Computed values

| Crystal | Space group | Case | Functional | Remark | Bulk modulus [GPa] |
|---|---|---|---|---|---|
| RbHgBr3 | Pm-3m | - | DFT-LDA | - | 34 |
| ZrRuSiN | R3m | - | PET-OMat-S (machine-learned potential) | doubtful: it relaxed to a cell whose proportions differ from the given one's by over 8% | 124 |
| V6AlSiC4 | P-6m2 | - | PET-OMat-S (machine-learned potential) | - | 199 |
| BiSbSe3 | R3m, #160 | - | PET-OMat-S+D3(BJ) (machine-learned potential) | - | 39 |
| ordered Sn0.25Si0.75 | R3m, #160 | using the GeSi3 cell parameters | GFN1-xTB (tight binding) | - | 105 |
| Co2Fe2Mn | Fmmm, #69 | - | MEAM (force field) | - | 183 |
| ZnCd2Te3 | I-4m2, #119 | - | DFT (PBE) | - | 38 |
| GaPtLi2 | F-43m, #216 | - | PET-OMAD-S (machine-learned potential) | - | 87 |